Compound	Symmetry	Case	Functional	Remark	Result	observed
CdZn4S3Te2	R3m	-0.75% biaxial strain in the (11-20) plane	Stillinger-Weber (force field)	-	lowest optical phonon at the zone centre (negative if imaginary) 42.35 cm⁻¹	-
Au4Ni3	I4/mmm	-	GGA-PBEsol	-	bulk modulus 189 GPa	-
Ba6Se3TeS2	C2/m	-	r²SCAN	-	lattice constant a 14.83 Å; lattice constant b 6.672 Å; lattice constant c 9.390 Å; density 4.720 g/cm³; mean distance to the nearest neighbour 3.250 Å; β of the conventional cell 108.4 °	-
Sc3TiN4	Cmmm	-	GGA-PBEsol	-	elastic Debye temperature 932.6 K	-
stannic sulfide (SnS2)	R-3m	under uniaxial strain of +4.5% in the [1-100] direction	mTASK	-	calculated smallest direct gap 2.594 eV	unstrained SnS2 (CdI2 type, P-3m1): smallest direct gap = 2.88 eV (single crystal, forbidden direct transitions, optical absorption)
Cs2Rb2HFBr2	P2/m	-	LDA	doubtful	hole mass (harmonic mean over directions) 1.923 m_e	-
Lu2Sc2N2O3	Cm	-	LDA	doubtful: it includes the strain energy of another functional's geometry	energy of mixing from Lu4N2O3 and Sc4N2O3 in the C2/m structure 13.09 meV/atom	-
CdZnIn4O8	R3m	+0.8% biaxial strain in the (0001) plane	AM05	-	energy relative to the unstrained cell 1.288 meV/atom; mean in-plane stress, positive in tension 1.879 GPa	-
MnAl2Si	P63/mmc	-	SevenNet-l3i5 (machine-learned potential)	-	lowest optical phonon at the zone centre (negative if imaginary) 112.8 cm⁻¹	-
Heusler TiCo2Al	Fm-3m	under uniaxial strain of +1% in the [110] direction	PBEsol+DMFT	-	calculated band gap 0.00 eV	-
ScZr2HgN	P4/mmm	-	SG4	without LO-TO splitting	highest zone-center phonon frequency 558 cm-1	-
SnSi5C6	P3m1	-	mTASK	-	hole mass (harmonic mean over directions) 0.553 m_e	-
ordered Ba0.25Sr0.5Ca0.25Te	P2/m	(100) in-plane biaxial strain of +1%, no out-of-plane cell relaxation	r²SCAN	without LO-TO splitting	highest zone-center phonon frequency 162 cm-1	-
Ga3AlNAs3	Cm	-	LDA	-	density of states within about 0.2 eV of the Fermi level 0.062 states/eV per atom	-
Na2PtI6	R-3	+3% axial strain along [11-20] at fixed cross-section	r2SCAN+D3(BJ)	without LO-TO splitting	highest zone-center phonon frequency 176 cm-1	-
LiLa2AuO2Se2	P-4m2	biaxial ε∥ = +1.6%, (001) plane	r2SCAN+D3(BJ)-ATM	without LO-TO splitting	highest zone-center phonon frequency 431 cm-1	-
CaMgAl	P4/nmm	at a pressure of 2 GPa	r²SCAN	-	lowest optical phonon at the zone centre (negative if imaginary) 123.2 cm⁻¹	-
CaZnGe	Cmcm	-	optB88-vdW	-	density of states within about 0.4 eV of the Fermi level 0.261 states/eV per atom	-
Ba4Li3AgAs4	Imm2	-	RS-DDH+SOC	-	calculated band gap 1.21 eV	-
ordered KNaSe0.5Te0.5	P4mm	-	GGA-PBEsol	-	static dielectric constant 9.3	-
TaPt	Pmma	-	LDA	-	density of states within about 0.2 eV of the Fermi level 0.771 states/eV per atom; mean Fermi velocity 4.158 10⁵ m/s; shear modulus (Hill average) 125.9 GPa; Young's modulus (Hill average) 328.6 GPa; Poisson's ratio (Hill average) 0.305; longitudinal speed of sound in a polycrystal 4.736 km/s	-
ordered Cd0.5Hg0.5MnTe2	P3m1	-	SCAN	not the ground state	net magnetic moment 1.25 μB/atom	-
Ba3Sc4O9	R-3	biaxial ε∥ = +1.5%, (11-20) plane	DD-r2SCANH	-	calculated smallest direct gap 6.090 eV	-
InRh2NiC	P4/mmm	-	MACE-MPA-0 (machine-learned potential)	-	bulk modulus 203 GPa	-